Simulation summary

* CuCo2Ru (space group Cm, No. 8), -3% isotropic strain within the (100) plane: LDA density of states within about 0.2 eV of the Fermi level 1.432 states/eV per atom, mean Fermi velocity 2.225 10⁵ m/s, spin polarisation near the Fermi level -13.91 %, largest spin moment on one atom 1.319 μB
* Y3Si2Br (space group P-3m1, No. 164): r²SCAN density of states within about 0.2 eV of the Fermi level 0.256 states/eV per atom
* L12 Ni3Mn (space group Pm-3m), -0.5% biaxial strain in the (111) plane: PBEsol density of states within about 0.2 eV of the Fermi level 1.127 states/eV per atom, spin polarisation near the Fermi level 11.09 %, largest spin moment on one atom 3.040 μB, energy relative to the unstrained cell 0.855 meV/atom, mean in-plane stress, positive in tension -2.334 GPa; vs expt.: unstrained Ni3Mn (Pm-3m): ordered moment = 3.18 μB (for Mn, ordered alloy, average Mn moment)
* AlIn2GaN2As2 (space group P2), +1.6% uniaxial strain along [010], other dimensions held: PBE density of states within about 0.2 eV of the Fermi level 0.171 states/eV per atom, energy relative to the unstrained cell 1.570 meV/atom, uniaxial stress, positive in tension 1.665 GPa
* ZrTe2 (zirconium ditelluride) (space group P-3m1, No. 164), at a pressure of 6 GPa: LDA density of states within about 0.2 eV of the Fermi level 0.382 states/eV per atom, mean Fermi velocity 5.933 10⁵ m/s, Drude plasma energy (mean over directions) 3.997 eV, Drude plasma energy (in the basal plane) 4.545 eV, Drude plasma energy (along c) 2.573 eV, resistivity times mean free path, ρλ (mean over directions) 20.50 10⁻¹⁶ Ω m²
* TaCaO3 (space group I4/mcm, No. 140): LDA density of states within about 0.2 eV of the Fermi level 0.269 states/eV per atom
* Fe3PtB4 (space group Imm2): PBEsol density of states within about 0.2 eV of the Fermi level 0.614 states/eV per atom, spin polarisation near the Fermi level -60.88 %, largest spin moment on one atom 1.276 μB
* ZrCo2Si6 (space group Immm, No. 71): PW91 density of states within about 0.2 eV of the Fermi level 0.231 states/eV per atom
* In2NSb (space group Cm), -3.6% uniaxial strain along [100], other dimensions held: PBE density of states within about 0.2 eV of the Fermi level 0.154 states/eV per atom, energy relative to the unstrained cell 10.96 meV/atom, uniaxial stress, positive in tension -3.986 GPa
* PtNbS4 (space group C2/m, No. 12): r²SCAN density of states within about 0.2 eV of the Fermi level 0.598 states/eV per atom
* VPtS2Se2, sheet, on the lattice of SnPtS2Se2: PBEsol (remark: doubtful) density of states within about 0.2 eV of the Fermi level 0.402 states/eV per atom, spin polarisation near the Fermi level 86.09 %
* MoZrTi2Si4 (space group Pm, No. 6), -2% [001] uniaxial strain: PW91 (remark: doubtful: the cell may not be fully relaxed) density of states within about 0.2 eV of the Fermi level 0.585 states/eV per atom
* ZrSi2 (zirconium disilicide) (space group Cmcm, No. 63), -1% isotropic strain within the (001) plane: LDA density of states within about 0.2 eV of the Fermi level 0.212 states/eV per atom
* PtPb (space group P63/mmc), +1% biaxial strain in the (10-10) plane: LAK density of states within about 0.2 eV of the Fermi level 0.500 states/eV per atom, mean Fermi velocity 7.543 10⁵ m/s, energy relative to the unstrained cell 1.659 meV/atom, mean in-plane stress, positive in tension 1.130 GPa
* AgNb (space group R-3m, No. 166): PBEsol density of states within about 0.2 eV of the Fermi level 0.861 states/eV per atom, mean Fermi velocity 5.583 10⁵ m/s, energy relative to the Cmmm structure 41.08 meV/atom
* NiRu (space group R-3m, No. 166), +3% biaxial (0001) strain at constant perpendicular cell length: PBEsol density of states within about 0.2 eV of the Fermi level 1.454 states/eV per atom, mean Fermi velocity 3.486 10⁵ m/s, energy relative to the unstrained cell 42.93 meV/atom, mean in-plane stress, positive in tension 17.83 GPa